Compound	Case	Method	Remark	Eb,p (classical, CC diagram, q = -2 before capture) [eV]	Hole capture barrier from Marcus theory (initial charge state -2) [eV]
monoclinic HfO₂	Sr substituting for Hf, spin-polarized, total moment 1 μB at charge state -1 and 0 μB at charge state -2	DD-r2SCAN	one charge is never the lowest (negative U); the host also self-traps holes; from an extrapolated curve; such barriers missed their lab check, and real ones can be far lower	0.01	0.00